Crystal & Symmetry & System & Functional & Remark & Result \\
\hline
Ca$_{2}$Ti$_{2}$MnO$_{8}$ (calcium titanium manganese oxide) & C2/m, #12 & - & PBEsol & - & shortest distance between two atoms 1.890 Å \\
alpha-Si3N4 & P31c & C substituting for N (site 3 of 4), 1 in 16 & LDA & doubtful: it includes the strain energy of another functional's geometry & substitution energy 4.87 eV \\
CsAuO (cesium gold oxide) & I4/mmm, #139 & F-for-O substitution, doped with 25% fluorine & PBEsol & - & net spin moment of the cell 1 μB; largest spin moment on one atom 0.137 μB \\
Si$_{4}$CGe$_{3}$ & R3m, #160 & - & r²SCAN & - & density of states within about 0.4 eV of the Fermi level 0.052 states/eV per atom \\
α-cobalt (0001) & - & film 18.1 angstroms in thickness & LDA & - & magnetic moment 1.58 μB per atom \\
ZrMoSe$_{2}$Te$_{2}$ & P3m1, #156 & As-for-Se substitution (next to 3 Zr), 1 out of 8 & rev-vdW-DF2 & - & lattice constant a 3.558 Å; lattice constant c 13.61 Å; mean distance from the doped site to its 3 nearest neighbours 2.620 Å; change in volume per atom -0.477 % \\
PbSi$_{3}$CGe$_{3}$ (010) & Cm, #8 & film 11.5 angstroms in thickness & LDA & doubtful: it includes the strain energy of another functional's geometry & surface energy 0.89 J/m² \\
GeSiCSn & R3m, #160 & B-for-Si substitution, 1 out of 7 & PBE & - & density of states within about 0.4 eV of the Fermi level 0.101 states/eV per atom \\